Calculated properties

When an Al atom (in C2H6AlO; bonded to O and C, and to 2 O of the surface) of the adsorbed product of the step O-AlMe2* + H2O2 → O-AlMe(OMe)* + H2O (earlier: AlMe3 monomer binds at O-H and loses Me as CH4) on α-Al2O3 (0001) (hydroxylated, bridging OH: 15.3 nm⁻²) (at a coverage of 0.73/nm²) is calculated with r2SCAN ΔSCF on r2SCAN+rVV10 geometries (remark: not checked against measurements; the product may have lower forms), the ΔBE(Al 2p3/2) vs. Al bonded to 3 C in AlMe3(g) is -1.84 eV, the initial-state contribution to the Al 2p3/2 core-level binding-energy shift relative to Al bonded to 3 C in gaseous AlMe3 is -0.93 eV and the screening part of the Al 2p3/2 shift with respect to Al bonded to 3 C in gaseous trimethylaluminium is -0.91 eV. We ran r2SCAN ΔSCF on r2SCAN+rVV10 geometries on a surface Al atom (bonded to 3 N and O, and to F of the adsorbate; 1.6 Å below the adsorbate-free surface's top heavy atom) beside intact adsorbed WF6 on AlN(10-10) with one OH on each surface Al atom and one H on each surface N atom (at a coverage of 1.08/nm²) (remark: its lab check passed, but had no case like this; the surface is metastable, as it has a lower form; partly dissociated, with a bond stretched by over 18%; at best metastable, as a reacted form is lower; a bond of the surface opens) and found that its Al 2p3/2 chemical shift referenced to the substrate's own Al 2p3/2 line is 0.91 eV, its initial-state term of ΔEB(Al 2p3/2) relative to the substrate line is 0.61 eV and its final-state contribution to the Al 2p3/2 core-level shift relative to the substrate peak is 0.30 eV.